## wurtzite AlN with Lu replacing Al at the 180° domain wall on (10-10), zigzag inversion domain boundary (IDB*), charge state q = 0, one defect per 93 Å² of wall, planar wall motion
r2SCAN on r2SCAN+rVV10 geometries results
remark: not checked against measurements
activation energy for the domain wall to step through the defect (easier direction): 3.224 eV
activation energy for the domain wall to step through the defect (harder direction): 3.318 eV
ΔE_barrier for the DW to pass the defect, overall, easier direction: 3.298 eV
overall DW propagation barrier across the defect site (harder direction): 3.323 eV
pristine-wall migration barrier for the same area of wall: 3.110 eV

## the reaction CH3C(CH3)NCCH2* → CH3C(CH2)NCCH2* + H* on Si-terminated NiSi2(111)
RPBE//rev-vdW-DF2 results
remark: not checked against measurements
ΔrE for separately adsorbed species: 0.09 eV

## Al7BN8 (Cm), point defect Zn_Al, at the 4b lattice site of an ordered alloy, with 4 nitrogen neighbours averaging 1.90 Å from the site, grown to favour this defect most, with zinc at a chemical potential of 0 eV and aluminum at -2.23 eV, taking the pure elements as zero
r2SCAN with HSE06 band edges results
remark: the host itself is unstable; the chemical potentials are unsure; not checked against measurements
formation energy at the VBM for charge state +3: -0.18 eV
formation energy at the VBM for charge state +2: -0.06 eV
formation energy at the VBM for charge state +1: 1.23 eV
formation energy at the VBM for charge state -1: 3.50 eV
formation energy at the VBM for charge state -2: 9.01 eV
formation energy ΔEf with the Fermi level at the center of the bandgap: 0.96 eV

## amorphous In-Ga oxide (In:Ga = 1:1), O atom (neighbours In at 2.14 Å (which has 5 O), In at 2.19 Å (6 O), In at 2.23 Å (6 O), In at 2.26 Å (6 O); 2.36 Å from the defect) at an O vacancy (charge +2; the missing O was bonded to 2 In and 1 Ga; nearest metals In at 2.1 Å, Ga at 2.5 Å, In at 2.6 Å, In at 3.2 Å and In at 3.3 Å)
LAK ΔSCF on r2SCAN geometries results
remark: not checked against measurements; a learned potential made the glass; includes a lasting rearrangement of the glass; without the cell's charged background, about 0.2 eV higher per unit of positive charge
ΔBE(O 1s) relative to the O mean in the defect-free film: 0.43 eV

## the gas-phase ion-pair formation e⁻ + InF → In⁺ + F⁻ + e⁻
B2GP-PLYP-D3(BJ)//ωB97X-D3(BJ) results
remark: not checked against measurements
thermochemical threshold at 0 K: 7.73 eV

## elementary step AlClF* → AlF* + Cl* on the Al-terminated (110) surface of γ-TiAl
r2SCAN+rVV10//rev-vdW-DF2 results
remark: the same calculation in rev-vdW-DF2 missed its lab check; the slab's lower magnetic state isn't used
activation energy from the adsorbed reactant: 0.55 eV

## magnesium oxide, point defect Al_i, charge +3, defect conc. 1E20 cm-3, w/o free-carrier scattering
r2SCAN + T-matrix and Boltzmann transport results
remark: this method missed its lab check on dopants that give free carriers; the defect's scattering is probably a little low
mean phonon-defect scattering rate τ⁻¹ at 2 THz from the force-constant perturbation VK alone: 79 ns⁻¹
mean phonon-defect scattering rate τ⁻¹ at 3 THz from the force-constant perturbation VK alone: 370 ns⁻¹
mean phonon-defect scattering rate τ⁻¹ at 4 THz from the force-constant perturbation VK alone: 400 ns⁻¹
mean phonon-defect scattering rate τ⁻¹ at 6 THz from the force-constant perturbation VK alone: 300 ns⁻¹
mean phonon-defect scattering rate τ⁻¹ at 8 THz from the force-constant perturbation VK alone: 250 ns⁻¹
mean phonon-defect scattering rate τ⁻¹ at 12 THz from the force-constant perturbation VK alone: 330 ns⁻¹

## Al(CH3)3 adsorbed on F-precovered (16.7 nm⁻²) Al-terminated RuAl(100), in-plane cell area 1.07 nm²
rev-vdW-DF2 results
remark: the surface itself rearranges; an adsorbed state may be short-lived
Bader charge on the adsorbate (net): 0.12 e
adsorption-induced work function shift Δφ: -0.07 eV
highest harmonic vibrational frequency of the adsorbate: 3026 cm^-1

## Cu (111), bare, RuO4 adsorbed on a full inhibitor layer of methanethiol (bound by MeSH → CH3S* + ½ H2; 6.1 per nm²), less one molecule per cell,, A = 1.48 nm² per cell
r2SCAN+rVV10 results
remark: not checked against measurements; the inhibitors move aside, over an unknown barrier
energy of molecular adsorption, with negative values meaning bound: -3.01 eV

## gas-phase reaction Zr(NMe2)4(C2H4) → Zr(NMe2)4 + C2H4
ωB97M(2)//PBE0-D3(BJ) results
remark: not checked against measurements; a ligand is only loosely held
DH_298 (bond dissociation enthalpy): 11.4 kJ mol⁻¹

## a-SiCN:H with 21 at.% H (modeled as Si46N32C26H28), reaction Si-C + HF → Si-F + H-C of one molecule with one Si-C bond, for a representative 1.91 Å bond between the Si under attack (bound to 2 N, 2 C) and the leaving-group C (bound to 4 Si, at 98°, 118° and 137° to the bond)
PBE0-D3(BJ) on r2SCAN+rVV10 geometries results
remark: the glass is a bond-switching model; this glass's gap and easiest reactions may be those of defects
computed zone-center band gap of the bare supercell before adding the molecule: 3.19 eV
computed Γ-point band gap of the supercell in the pre-reaction complex: 3.04 eV
computed Eg (Γ point, TS): 3.09 eV
computed Γ–Γ gap of the periodic cell in the product configuration: 3.35 eV

## polar o-phase (Pca21) Hf0.5Zr0.5O2 (010) film with 6 layers of metal ions and vacuum on both sides, polarized along c, alternating planes of hafnium and zirconium, 2 oxygen per 27 Å² of each face exchanged one-to-one for NH
HSE06 on r2SCAN+rVV10 geometries results
remark: not checked against measurements; sensitive to the arrangement of H; the k-mesh can miss a band edge
mean electron affinity χ of the two faces, referenced to the bulk conduction band minimum: 1.19 eV

## bare Pt(111), reaction MoO2Cl* → MoO2* + Cl* (further dissociation; following MoO2Cl2 → MoO2Cl* + Cl*; the grafted Mo is bonded to three Pt of the surface), 1.07 nm² cell
transition-state theory on rev-vdW-DF2//r2SCAN+rVV10 results
remark: not checked against measurements; its electronic state is in doubt
common logarithm of the reaction rate constant over the barrier (s⁻¹) at T = 100 °C: 3.8
common logarithm of the reaction rate constant over the barrier (s⁻¹) at T = 200 °C: 5.7
common logarithm of the reaction rate constant over the barrier (s⁻¹) at T = 300 °C: 6.9
common logarithm of the reaction rate constant over the barrier (s⁻¹) at T = 400 °C: 7.8

## O interstitial defect in amorphous InGaZnO4, at a site where it rests at charge 0 as a peroxide ion, with O bonded to Ga at 1.94 Å, Ga at 2.32 Å, and O bonded to Ga at 1.89 Å, Zn at 2.27 Å, Zn at 2.36 Å
r2SCAN results
remark: a learned potential made the glass; not checked against measurements, and a related check on crystals missed; one site in one model
(0/2-) CTL above the VBM: 0.49 eV

## silicon, N_i–H_i, charge 0, C1 symmetry, atom: the defect's N, with 1 H and 2 Si as neighbours
r2SCAN results
remark: the structure may be metastable in r2SCAN
Einstein frequency along the stiffest axis (all other atoms fixed): 996 cm^-1
middle principal Einstein frequency of the atom with the rest of the lattice held fixed: 953 cm^-1
Einstein-oscillator wavenumber ν̃_E for one atom vibrating along its axis of smallest force constant in an otherwise rigid lattice: 199 cm^-1

## PtAl (P213), randomly placed Al vacancies, 6.2 per 100 lattice sites, or 12% of the Al sites
PBEsol results
minimum interatomic distance r_min for Al-Al pairs: 2.85 Å
shortest Al–Pt distance: 2.47 Å
minimum interatomic distance r_min for Pt-Pt pairs: 2.79 Å